First-principles data

The Mössbauer hyperfine parameters of 119Sn in CsSnIBr<sub>2</sub> perovskite (P4/mmm, tetragonal) was studied in r2SCAN+rVV10, where its isomer shift at Sn nuclei (CaSnO<sub>3</sub> or SnO<sub>2</sub> standard) equals 3.93 mm/s, its quadrupole splitting ΔE<sub>Q</sub> of Sn equals 0.15 mm/s, its Sn-site V<sub>zz</sub> equals -1.81 ×10²¹ V/m² and its (V<sub>xx</sub> − V<sub>yy</sub>)/V<sub>zz</sub> at the Sn site equals 0.00.

Within r²SCAN, the Mössbauer hyperfine parameters of 119Sn in Y<sub>3</sub>Pd<sub>12</sub>Sn (P4/mmm, tetragonal) is found to have an isomer shift at Sn nuclei (CaSnO<sub>3</sub> or SnO<sub>2</sub> standard) of 1.75 mm/s, a quadrupole splitting ΔE<sub>Q</sub> of Sn of 0.20 mm/s, a Sn-site V<sub>zz</sub> of -2.35 ×10²¹ V/m² and a (V<sub>xx</sub> − V<sub>yy</sub>)/V<sub>zz</sub> at the Sn site of 0.00.

Within r2SCAN+rVV10, the Mössbauer hyperfine parameters of 119Sn in Ba<sub>2</sub>LaSnSe<sub>5</sub> (Cmc2<sub>1</sub>, orthorhombic) is found to have an isomer shift at Sn nuclei (CaSnO<sub>3</sub> or SnO<sub>2</sub> standard) of 2.59 mm/s, a quadrupole splitting ΔE<sub>Q</sub> of Sn of -1.35 mm/s, a Sn-site V<sub>zz</sub> of 14.4 ×10²¹ V/m² and a (V<sub>xx</sub> − V<sub>yy</sub>)/V<sub>zz</sub> at the Sn site of 0.92.

Within r2SCAN+rVV10, the 119Sn Mössbauer spectrum of Ba2SnBiAs (P21/m) is found to have an isomer shift at Sn nuclei (CaSnO<sub>3</sub> or SnO<sub>2</sub> standard) of 2.29 mm/s, a quadrupole splitting ΔE<sub>Q</sub> of Sn of 1.09 mm/s, a Sn-site V<sub>zz</sub> of -12.6 ×10²¹ V/m² and a (V<sub>xx</sub> − V<sub>yy</sub>)/V<sub>zz</sub> at the Sn site of 0.51.

The 119Sn Mössbauer spectrum of SnBiAs (C2/m) was studied in r2SCAN+rVV10, where its isomer shift at Sn nuclei (CaSnO<sub>3</sub> or SnO<sub>2</sub> standard) equals 2.31 mm/s, its quadrupole splitting ΔE<sub>Q</sub> of Sn equals 0.10 mm/s, its Sn-site V<sub>zz</sub> equals -1.12 ×10²¹ V/m² and its (V<sub>xx</sub> − V<sub>yy</sub>)/V<sub>zz</sub> at the Sn site equals 0.61.

Within r²SCAN, the Mössbauer hyperfine parameters of 119Sn in Ag<sub>8</sub>AlSn<sub>2</sub> (P-1, triclinic) is found to have an isomer shift at Sn nuclei (CaSnO<sub>3</sub> or SnO<sub>2</sub> standard) of 2.14 mm/s and a quadrupole splitting ΔE<sub>Q</sub> of Sn of -0.10 mm/s.

The 119Sn Mössbauer spectrum of Mg4In3Sn2 (P-1) was studied in r²SCAN, where its isomer shift at Sn nuclei (CaSnO<sub>3</sub> or SnO<sub>2</sub> standard) equals 2.42 mm/s, its quadrupole splitting ΔE<sub>Q</sub> of Sn equals -0.78 mm/s, its Sn-site V<sub>zz</sub> equals 9.08 ×10²¹ V/m² and its (V<sub>xx</sub> − V<sub>yy</sub>)/V<sub>zz</sub> at the Sn site equals 0.50.

The Mössbauer hyperfine parameters of 119Sn in Ba<sub>2</sub>Zn<sub>4</sub>Ga<sub>3</sub>Sn (P-4m2, tetragonal) was studied in r²SCAN, where its isomer shift at Sn nuclei (CaSnO<sub>3</sub> or SnO<sub>2</sub> standard) equals 2.09 mm/s, its quadrupole splitting ΔE<sub>Q</sub> of Sn equals 1.29 mm/s, its Sn-site V<sub>zz</sub> equals -15.5 ×10²¹ V/m² and its (V<sub>xx</sub> − V<sub>yy</sub>)/V<sub>zz</sub> at the Sn site equals 0.00.

The Mössbauer hyperfine parameters of 119Sn in SnAs<sub>4</sub>Te<sub>7</sub> (P-3m1, trigonal) was studied in r2SCAN+rVV10, where its isomer shift at Sn nuclei (CaSnO<sub>3</sub> or SnO<sub>2</sub> standard) equals 3.32 mm/s, its quadrupole splitting ΔE<sub>Q</sub> of Sn equals -0.03 mm/s, its Sn-site V<sub>zz</sub> equals 0.30 ×10²¹ V/m² and its (V<sub>xx</sub> − V<sub>yy</sub>)/V<sub>zz</sub> at the Sn site equals 0.00.

Within r²SCAN, the 119Sn nuclear gamma resonance (NGR) spectrum of tetragonal strontium iron tin oxide Sr2FeSnO6 (P4/mmm) is found to have an isomer shift at Sn nuclei (CaSnO<sub>3</sub> or SnO<sub>2</sub> standard) of -0.05 mm/s, a quadrupole splitting ΔE<sub>Q</sub> of Sn of -0.69 mm/s, a Sn-site V<sub>zz</sub> of 8.34 ×10²¹ V/m² and a (V<sub>xx</sub> − V<sub>yy</sub>)/V<sub>zz</sub> at the Sn site of 0.00.

Within r²SCAN, the Mössbauer hyperfine parameters of 119Sn in Ag<sub>3</sub>Sn (Pm-3m, cubic) is found to have an isomer shift at Sn nuclei (CaSnO<sub>3</sub> or SnO<sub>2</sub> standard) of 2.15 mm/s and a quadrupole splitting ΔE<sub>Q</sub> of Sn of 0.00 mm/s.

The Mössbauer hyperfine parameters of 119Sn in Ca<sub>3</sub>In<sub>3</sub>SnBi<sub>2</sub> (P-62m, hexagonal) was studied in r2SCAN+rVV10, where its isomer shift at Sn nuclei (CaSnO<sub>3</sub> or SnO<sub>2</sub> standard) equals 2.24 mm/s, its quadrupole splitting ΔE<sub>Q</sub> of Sn equals -0.50 mm/s, its Sn-site V<sub>zz</sub> equals 6.07 ×10²¹ V/m² and its (V<sub>xx</sub> − V<sub>yy</sub>)/V<sub>zz</sub> at the Sn site equals 0.00.

Within r²SCAN, the 119Sn Mössbauer spectrum of Ca2MgSnN (P4/mmm) is found to have an isomer shift at Sn nuclei (CaSnO<sub>3</sub> or SnO<sub>2</sub> standard) of 2.01 mm/s, a quadrupole splitting ΔE<sub>Q</sub> of Sn of -1.55 mm/s, a Sn-site V<sub>zz</sub> of 18.7 ×10²¹ V/m² and a (V<sub>xx</sub> − V<sub>yy</sub>)/V<sub>zz</sub> at the Sn site of 0.00.

The Mössbauer hyperfine parameters of 119Sn in Zr<sub>4</sub>InSn (P4/mcc, tetragonal) was studied in r²SCAN, where its isomer shift at Sn nuclei (CaSnO<sub>3</sub> or SnO<sub>2</sub> standard) equals 1.72 mm/s, its quadrupole splitting ΔE<sub>Q</sub> of Sn equals -1.58 mm/s, its Sn-site V<sub>zz</sub> equals 19.0 ×10²¹ V/m² and its (V<sub>xx</sub> − V<sub>yy</sub>)/V<sub>zz</sub> at the Sn site equals 0.00.

Within r²SCAN, the 119Sn Mössbauer spectrum of SnMoF6 (P-1) is found to have an isomer shift at Sn nuclei (CaSnO<sub>3</sub> or SnO<sub>2</sub> standard) of 4.61 mm/s, a quadrupole splitting ΔE<sub>Q</sub> of Sn of 0.49 mm/s, a Sn-site V<sub>zz</sub> of -5.84 ×10²¹ V/m² and a (V<sub>xx</sub> − V<sub>yy</sub>)/V<sub>zz</sub> at the Sn site of 0.16.

Within r²SCAN, the 119Sn Mössbauer spectrum of Ca8AuSn2 (C2/m) is found to have an isomer shift at Sn nuclei (CaSnO<sub>3</sub> or SnO<sub>2</sub> standard) of 1.84 mm/s, a quadrupole splitting ΔE<sub>Q</sub> of Sn of -0.52 mm/s, a Sn-site V<sub>zz</sub> of 5.75 ×10²¹ V/m² and a (V<sub>xx</sub> − V<sub>yy</sub>)/V<sub>zz</sub> at the Sn site of 0.79.

The Mössbauer hyperfine parameters of 119Sn in Y<sub>6</sub>RhSn<sub>2</sub> (P-62m, hexagonal) was studied in r²SCAN, where its isomer shift at Sn nuclei (CaSnO<sub>3</sub> or SnO<sub>2</sub> standard) equals 1.79 mm/s, its quadrupole splitting ΔE<sub>Q</sub> of Sn equals -0.58 mm/s, its Sn-site V<sub>zz</sub> equals 6.98 ×10²¹ V/m² and its (V<sub>xx</sub> − V<sub>yy</sub>)/V<sub>zz</sub> at the Sn site equals 0.00.

Within r2SCAN+rVV10, the Mössbauer hyperfine parameters of 119Sn in Sc<sub>4</sub>SnTe<sub>4</sub> (C2/m, monoclinic) is found to have an isomer shift at Sn nuclei (CaSnO<sub>3</sub> or SnO<sub>2</sub> standard) of 1.92 mm/s, a quadrupole splitting ΔE<sub>Q</sub> of Sn of -0.21 mm/s, a Sn-site V<sub>zz</sub> of 2.56 ×10²¹ V/m² and a (V<sub>xx</sub> − V<sub>yy</sub>)/V<sub>zz</sub> at the Sn site of 0.08.

The Mössbauer hyperfine parameters of 119Sn in AgIn<sub>2</sub>Sn (P-3m1, trigonal) was studied in r²SCAN, where its isomer shift at Sn nuclei (CaSnO<sub>3</sub> or SnO<sub>2</sub> standard) equals 2.28 mm/s, its quadrupole splitting ΔE<sub>Q</sub> of Sn equals -0.25 mm/s, its Sn-site V<sub>zz</sub> equals 3.05 ×10²¹ V/m² and its (V<sub>xx</sub> − V<sub>yy</sub>)/V<sub>zz</sub> at the Sn site equals 0.00.

Within r²SCAN, the 119Sn Mössbauer spectrum of GdCuSn (P63mc) is found to have an isomer shift at Sn nuclei (CaSnO<sub>3</sub> or SnO<sub>2</sub> standard) of 1.70 mm/s, a quadrupole splitting ΔE<sub>Q</sub> of Sn of -0.65 mm/s, a Sn-site V<sub>zz</sub> of 7.79 ×10²¹ V/m² and a (V<sub>xx</sub> − V<sub>yy</sub>)/V<sub>zz</sub> at the Sn site of 0.02.

The Mössbauer hyperfine parameters of 119Sn in TlSn<sub>2</sub>(PO<sub>4</sub>)<sub>3</sub> (R-3c, rhombohedral) was studied in r²SCAN, where its isomer shift at Sn nuclei (CaSnO<sub>3</sub> or SnO<sub>2</sub> standard) equals -0.37 mm/s, its quadrupole splitting ΔE<sub>Q</sub> of Sn equals 0.13 mm/s, its Sn-site V<sub>zz</sub> equals -1.51 ×10²¹ V/m² and its (V<sub>xx</sub> − V<sub>yy</sub>)/V<sub>zz</sub> at the Sn site equals 0.00.

The 119Sn Mössbauer spectrum of LaRhPdSn (P-6m2) was studied in r²SCAN, where its isomer shift at Sn nuclei (CaSnO<sub>3</sub> or SnO<sub>2</sub> standard) equals 1.66 mm/s, its quadrupole splitting ΔE<sub>Q</sub> of Sn equals -1.39 mm/s, its Sn-site V<sub>zz</sub> equals 16.8 ×10²¹ V/m² and its (V<sub>xx</sub> − V<sub>yy</sub>)/V<sub>zz</sub> at the Sn site equals 0.00.

The Mössbauer hyperfine parameters of 119Sn in ScPdSn (P-62m, hexagonal) was studied in r²SCAN, where its isomer shift at Sn nuclei (CaSnO<sub>3</sub> or SnO<sub>2</sub> standard) equals 1.69 mm/s, its quadrupole splitting ΔE<sub>Q</sub> of Sn equals 0.96 mm/s, its Sn-site V<sub>zz</sub> equals -10.3 ×10²¹ V/m² and its (V<sub>xx</sub> − V<sub>yy</sub>)/V<sub>zz</sub> at the Sn site equals 0.89.

The Mössbauer hyperfine parameters of 119Sn in KSn(C<sub>2</sub>O<sub>4</sub>)F (P2<sub>1</sub>/c, monoclinic) was studied in r2SCAN+rVV10, where its isomer shift at Sn nuclei (CaSnO<sub>3</sub> or SnO<sub>2</sub> standard) equals 3.31 mm/s, its quadrupole splitting ΔE<sub>Q</sub> of Sn equals 2.11 mm/s, its Sn-site V<sub>zz</sub> equals -24.9 ×10²¹ V/m² and its (V<sub>xx</sub> − V<sub>yy</sub>)/V<sub>zz</sub> at the Sn site equals 0.34.